DFT results

Cd–Te pair (neutral atoms, isolated), lowest-energy spin-unrestricted solution found by scalar-relativistic r2SCAN → ⟨S^2⟩ at 2.4 Å separation 0.00, ⟨S^2⟩ at 2.6 Å separation 0.00
Be–Co pair (neutral atoms, isolated), lowest-energy spin-unrestricted solution found by scalar-relativistic r2SCAN → ⟨S^2⟩ at 0.1 Å separation 0.75, ⟨S^2⟩ at 0.125 Å separation 0.75, ⟨S^2⟩ at 0.15 Å separation 0.75, ⟨S^2⟩ at 0.2 Å separation 0.75, ⟨S^2⟩ at 0.25 Å separation 0.75, ⟨S^2⟩ at 0.3 Å separation 0.75
Ti–Sr pair (neutral atoms, isolated), lowest-energy spin-unrestricted solution found by scalar-relativistic r2SCAN → ⟨S^2⟩ at 1.2 Å separation 6.01, ⟨S^2⟩ at 1.3 Å separation 6.01, ⟨S^2⟩ at 1.4 Å separation 6.01, ⟨S^2⟩ at 1.5 Å separation 6.02, ⟨S^2⟩ at 1.6 Å separation 6.03, ⟨S^2⟩ at 1.8 Å separation 6.03
Si–Cl pair (neutral atoms, isolated), lowest-energy spin-unrestricted solution found by scalar-relativistic r2SCAN → ⟨S^2⟩ at 0.9 Å separation 0.78, ⟨S^2⟩ at 1 Å separation 0.77, ⟨S^2⟩ at 1.1 Å separation 0.76, ⟨S^2⟩ at 1.2 Å separation 0.76, ⟨S^2⟩ at 1.3 Å separation 0.76, ⟨S^2⟩ at 1.4 Å separation 0.76
Na–Nb pair (neutral atoms, isolated), lowest-energy spin-unrestricted solution found by scalar-relativistic r2SCAN → ⟨S^2⟩ at 0.2 Å separation 2.00, ⟨S^2⟩ at 0.25 Å separation 2.01, ⟨S^2⟩ at 0.3 Å separation 2.00, ⟨S^2⟩ at 0.35 Å separation 2.01, ⟨S^2⟩ at 0.4 Å separation 2.01, ⟨S^2⟩ at 0.45 Å separation 2.01
an isolated pair of neutral H and Ar atoms, lowest electronic state found, spin-unrestricted by scalar-relativistic r2SCAN → ⟨S^2⟩ at 0.6 Å separation 0.75, ⟨S^2⟩ at 0.7 Å separation 0.75, ⟨S^2⟩ at 0.8 Å separation 0.75, ⟨S^2⟩ at 0.9 Å separation 0.75, ⟨S^2⟩ at 1 Å separation 0.75, ⟨S^2⟩ at 1.1 Å separation 0.75
Co–Ta pair (neutral atoms, isolated), lowest-energy spin-unrestricted solution found by scalar-relativistic r2SCAN → ⟨S^2⟩ at 0.7 Å separation 6.00, ⟨S^2⟩ at 0.8 Å separation 2.19, ⟨S^2⟩ at 0.9 Å separation 2.18, ⟨S^2⟩ at 1 Å separation 2.21, ⟨S^2⟩ at 1.1 Å separation 2.22, ⟨S^2⟩ at 1.2 Å separation 1.27
Rb–Cd pair (neutral atoms, isolated), lowest-energy spin-unrestricted solution found by scalar-relativistic r2SCAN → ⟨S^2⟩ at 3.5 Å separation 0.76
Ar–As pair (neutral atoms, isolated), lowest-energy spin-unrestricted solution found by scalar-relativistic r2SCAN → ⟨S^2⟩ at 3 Å separation 3.75, ⟨S^2⟩ at 3.25 Å separation 3.75, ⟨S^2⟩ at 3.5 Å separation 3.75
an isolated pair of neutral Pd and Ir atoms, lowest electronic state found, spin-unrestricted by scalar-relativistic r2SCAN → ⟨S^2⟩ at 1.5 Å separation 3.77, ⟨S^2⟩ at 1.6 Å separation 3.77, ⟨S^2⟩ at 1.8 Å separation 3.77, ⟨S^2⟩ at 2 Å separation 3.78, ⟨S^2⟩ at 2.2 Å separation 3.81
an isolated pair of neutral Bi atoms, lowest electronic state found, spin-unrestricted by scalar-relativistic r2SCAN → ⟨S^2⟩ at 1 Å separation 0.00, ⟨S^2⟩ at 1.1 Å separation 0.00, ⟨S^2⟩ at 1.2 Å separation 0.00, ⟨S^2⟩ at 1.3 Å separation 0.00, ⟨S^2⟩ at 1.4 Å separation 0.00, ⟨S^2⟩ at 1.5 Å separation 0.00
an isolated pair of neutral Cl and Br atoms, lowest electronic state found, spin-unrestricted by scalar-relativistic r2SCAN → ⟨S^2⟩ at 0.5 Å separation 6.01, ⟨S^2⟩ at 0.6 Å separation 6.01, ⟨S^2⟩ at 0.7 Å separation 6.01, ⟨S^2⟩ at 0.8 Å separation 0.00, ⟨S^2⟩ at 0.9 Å separation 0.00, ⟨S^2⟩ at 1 Å separation 0.00
isolated neutral Te–Te atom pair, lowest-energy spin-unrestricted solution found by scalar-relativistic r2SCAN → ⟨S^2⟩ at 2.4 Å separation 2.01
In–Pb pair (neutral atoms, isolated), lowest-energy spin-unrestricted solution found by scalar-relativistic r2SCAN → ⟨S^2⟩ at 1.5 Å separation 0.76, ⟨S^2⟩ at 1.6 Å separation 0.76, ⟨S^2⟩ at 1.8 Å separation 0.76, ⟨S^2⟩ at 2 Å separation 0.76, ⟨S^2⟩ at 2.2 Å separation 3.76, ⟨S^2⟩ at 2.4 Å separation 3.76
B–Hg pair (neutral atoms, isolated), lowest-energy spin-unrestricted solution found by scalar-relativistic r2SCAN → ⟨S^2⟩ at 0.5 Å separation 0.76, ⟨S^2⟩ at 0.6 Å separation 3.75, ⟨S^2⟩ at 0.7 Å separation 0.76, ⟨S^2⟩ at 0.8 Å separation 0.75, ⟨S^2⟩ at 0.9 Å separation 0.75, ⟨S^2⟩ at 1 Å separation 0.75
Na–Ta pair (neutral atoms, isolated), lowest-energy spin-unrestricted solution found by scalar-relativistic r2SCAN → ⟨S^2⟩ at 1.2 Å separation 6.11, ⟨S^2⟩ at 1.3 Å separation 6.11, ⟨S^2⟩ at 1.4 Å separation 6.12, ⟨S^2⟩ at 1.5 Å separation 6.12, ⟨S^2⟩ at 1.6 Å separation 6.12, ⟨S^2⟩ at 1.8 Å separation 6.13